## YMn₃Al₃GaO₁₂ [#148]
DFT-r2SCAN results
remark: not the ground state
E_form: -2.78 eV atom⁻¹

## SrSn₂Te₃ (strontium tin telluride) [#12]
DFT-r2SCAN results
E_form: -0.82 eV atom⁻¹

## BiSbSe₃ [#31], ultrathin sheet, 1 layer
DFT (LDA) results
remark: doubtful: it includes the strain energy of another functional's geometry
E_form: -0.18 eV atom⁻¹

## MoVC₂ (molybdenum vanadium carbide) [#164]
DFT (LDA) results
E_form: -0.13 eV atom⁻¹

## Nb₄SnC₂S [#187]
PET-OMat-S (machine-learned potential) results
E_form: -0.65 eV atom⁻¹

## Pt-Ag compound Pt₃Ag₂ [#166]
DFT-PBEsol results
E_form: -0.02 eV atom⁻¹

## W-Ru compound W₈Ru [#139]
DFT-r2SCAN results
E_form: 0.09 eV atom⁻¹

## Y-Au-Zn compound Y₄Au₃Zn [#123]
r²SCAN+SOC results
remark: doubtful: it includes the strain energy of another functional's geometry
E_form: -0.83 eV atom⁻¹